crystal & space group & functional & remark & result \\
\hline
Ca2C3 & C2/m & HSE06 & - & enthalpy of formation -0.17 eV atom⁻¹ \\
BiSb$_5$WO$_{12}$ & P1 & r2SCAN & - & static relative permittivity 19.7 \\
La$_4$Co$_2$Zn$_2$BC & I4/mmm & r2SCAN & without LO-TO splitting & highest optical phonon frequency at Γ 763 cm^-1 \\
Ag$_2$SnSe$_2$Te & Cmc2$_1$ & r2SCAN & doubtful: the gap is so narrow that the bands may be inverted & directionally averaged hole effective mass (harmonic mean) 0.369 mₑ \\